Simulation summary

Crystal & Space group & Theory & ⟨d⟩ from the Hg site to its 12 NNs [Å] \\
\hline
PdHgCu3 & C2/c & r²SCAN & 2.721 \\
HgV & #11 & PBEsol & 3.015 \\